Calculated properties

| crystal | space group | system | method | result |
|---|---|---|---|---|
| In2SeS | #164 | atomically thin sheet, 2-layer stack | PBE+D3(BJ) | average distance from each atom to its closest neighbor 2.601 angstrom; out-of-plane distance between the outermost atoms 13.59 angstrom; avg. interlayer spacing 8.398 angstrom |
| beta-germanium nitride | - | (0001) slab, 7.7 Å thin film | PBEsol | average distance from each atom to its closest neighbor 1.796 angstrom; height difference between the highest and lowest nuclei in the film 6.845 angstrom; shortest interatomic distance 1.725 angstrom |
| LaCu2Sn2 | #129 | (100) slab, 9.0 Å thin film | PBE | average distance from each atom to its closest neighbor 2.731 angstrom; height difference between the highest and lowest nuclei in the film 7.527 angstrom; shortest interatomic distance 2.579 angstrom |
| HfPtSi | #216 | (110) slab, 6.5 Å thin film | PBE | average distance from each atom to its closest neighbor 2.546 angstrom; height difference between the highest and lowest nuclei in the film 4.441 angstrom; shortest interatomic distance 2.464 angstrom |
| rutile vanadium dioxide | #136 | (100) slab, 4.6 Å thin film | PBE | average distance from each atom to its closest neighbor 1.803 angstrom; height difference between the highest and lowest nuclei in the film 4.198 angstrom; shortest interatomic distance 1.798 angstrom |
| SnPtS4 | #12 | atomically thin sheet, 4-layer stack | PBE+D3(BJ) | average distance from each atom to its closest neighbor 2.427 angstrom; out-of-plane distance between the outermost atoms 19.09 angstrom; avg. interlayer spacing 5.423 angstrom |
| ferroelectric lithium niobate | - | (11-20) slab, 5.2 Å thin film | PBE | average distance from each atom to its closest neighbor 1.859 angstrom; height difference between the highest and lowest nuclei in the film 4.871 angstrom; shortest interatomic distance 1.792 angstrom |
| NiAs-type vanadium phosphide | - | (10-10) slab, 10.9 Å thin film | PBE | average distance from each atom to its closest neighbor 2.360 angstrom; height difference between the highest and lowest nuclei in the film 10.09 angstrom; shortest interatomic distance 2.311 angstrom |
| TaAs2 | C2/m | (100) surface, 16.2 Å film | PBEsol | average distance from each atom to its closest neighbor 2.600 angstrom; height difference between the highest and lowest nuclei in the film 14.69 angstrom; shortest interatomic distance 2.454 angstrom |
| L12 NbRu3 | Pm-3m | (111) surface, 9.0 Å film | PBE | average distance from each atom to its closest neighbor 2.630 angstrom; height difference between the highest and lowest nuclei in the film 6.610 angstrom; shortest interatomic distance 2.601 angstrom |
| barium telluride (BaTe) | - | slab cut parallel to the (110) plane, ~10 Å thick, outermost Ba replaced by Pb | PBEsol | average distance from each atom to its closest neighbor 3.196 angstrom; out-of-plane distance between the outermost atoms 7.210 angstrom; first-neighbor distance from a substitutional site to the film's host atoms 3.110 angstrom |
| InGa2Al3Sb6 | #157 | (10-10) slab, 13.3 Å thin film | PBE | average distance from each atom to its closest neighbor 2.690 angstrom; height difference between the highest and lowest nuclei in the film 11.92 angstrom; shortest interatomic distance 2.639 angstrom |
| Li2Ga2Se3S | Cm | (010) surface, 9.8 Å film | PBEsol | average distance from each atom to its closest neighbor 2.354 angstrom; height difference between the highest and lowest nuclei in the film 9.107 angstrom; shortest interatomic distance 2.260 angstrom |
| W2Se3Te | #11 | atomically thin sheet, 2-layer stack | PBE+D3(BJ) | average distance from each atom to its closest neighbor 2.565 angstrom; out-of-plane distance between the outermost atoms 10.14 angstrom; avg. interlayer spacing 6.429 angstrom |
| RhWO2S2 | Cmmm | (010) surface, 16.0 Å film | PBEsol | average distance from each atom to its closest neighbor 2.111 angstrom; height difference between the highest and lowest nuclei in the film 15.58 angstrom; shortest interatomic distance 2.020 angstrom |
| B19 TiAu martensite | - | (110) slab, 7.3 Å thin film | PBEsol | average distance from each atom to its closest neighbor 2.680 angstrom; height difference between the highest and lowest nuclei in the film 5.872 angstrom; shortest interatomic distance 2.643 angstrom |
| Sc5InN6 | #12 | (100) slab, 4.8 Å thin film | PBEsol | average distance from each atom to its closest neighbor 2.194 angstrom; height difference between the highest and lowest nuclei in the film 3.194 angstrom; shortest interatomic distance 2.152 angstrom |
| RbAu4In2 | I4/mcm | (101) surface, 15.1 Å film | PBEsol | average distance from each atom to its closest neighbor 2.826 angstrom; height difference between the highest and lowest nuclei in the film 14.15 angstrom; shortest interatomic distance 2.683 angstrom |
| beta-NiMn | - | (110) slab, 10.1 Å thin film | PBEsol | average distance from each atom to its closest neighbor 2.445 angstrom; height difference between the highest and lowest nuclei in the film 8.245 angstrom; shortest interatomic distance 2.376 angstrom |
| GaSbSe2Te | #160 | atomically thin sheet, 3-layer stack | PBE+D3(BJ) | average distance from each atom to its closest neighbor 2.731 angstrom; out-of-plane distance between the outermost atoms 25.46 angstrom; avg. interlayer spacing 9.358 angstrom |
| GeSiO4 | C2221 | (110) surface, 10.0 Å film | r2SCAN | average distance from each atom to its closest neighbor 1.650 angstrom; height difference between the highest and lowest nuclei in the film 6.604 angstrom; shortest interatomic distance 1.610 angstrom |
| hcp cobalt | #194 | (0001) slab, 13.9 Å thin film | PBEsol | average distance from each atom to its closest neighbor 2.405 angstrom; height difference between the highest and lowest nuclei in the film 11.80 angstrom; shortest interatomic distance 2.388 angstrom |
| NaMgAs | #129 | (001) slab, 14.4 Å thin film | PBE | average distance from each atom to its closest neighbor 2.849 angstrom; height difference between the highest and lowest nuclei in the film 12.18 angstrom; shortest interatomic distance 2.705 angstrom |
| CdZnSe2 | #156 | (11-20) slab, 4.2 Å thin film | PBE | average distance from each atom to its closest neighbor 2.457 angstrom; height difference between the highest and lowest nuclei in the film 2.718 angstrom; shortest interatomic distance 2.404 angstrom |
| vacancy-ordered double perovskite cesium hexachlorotungstate(IV) | - | (111) slab, 12.2 Å thin film | PBE | average distance from each atom to its closest neighbor 2.678 angstrom; height difference between the highest and lowest nuclei in the film 8.899 angstrom; shortest interatomic distance 2.385 angstrom |
| CuSnO2 | #99 | atomically thin sheet, 3-layer stack | PBE+D3(BJ) | average distance from each atom to its closest neighbor 2.026 angstrom; out-of-plane distance between the outermost atoms 10.21 angstrom; avg. interlayer spacing 4.331 angstrom |
| HfSn2S5Se | Cm | sheet, 1 layer | PBE+D3(BJ) | average distance from each atom to its closest neighbor 2.569 angstrom; out-of-plane distance between the outermost atoms 3.115 angstrom; cell length a 3.672 angstrom; lattice parameter b 19.15 angstrom |
| HfTiTe3Se | - | atomically thin sheet | PBE | average distance from each atom to its closest neighbor 2.708 angstrom; out-of-plane distance between the outermost atoms 3.635 angstrom; cell length a 3.806 angstrom; lattice parameter b 6.610 angstrom; average distance d_avg from Se to the 3 nearest atoms 2.596 angstrom; average distance d_avg from Te to the 3 nearest atoms 2.853 angstrom |
| Sc2O3 | P-3m1 | (0001) surface, 11.1 Å film | PBEsol | average distance from each atom to its closest neighbor 2.101 angstrom; height difference between the highest and lowest nuclei in the film 9.595 angstrom; shortest interatomic distance 2.021 angstrom |
| chalcopyrite CuGaS2 | I-42d | (110) surface, 5.6 Å film | r2SCAN | average distance from each atom to its closest neighbor 2.228 angstrom; height difference between the highest and lowest nuclei in the film 4.326 angstrom |
| MgYGa | #189 | (10-10) slab, 18.5 Å thin film | LDA | average distance from each atom to its closest neighbor 2.822 angstrom; height difference between the highest and lowest nuclei in the film 17.31 angstrom; shortest interatomic distance 2.713 angstrom |
| Ga3B2As4Sb | #160 | (11-20) slab, 3.9 Å thin film | PBE | average distance from each atom to its closest neighbor 2.236 angstrom; height difference between the highest and lowest nuclei in the film 3.304 angstrom; shortest interatomic distance 1.974 angstrom |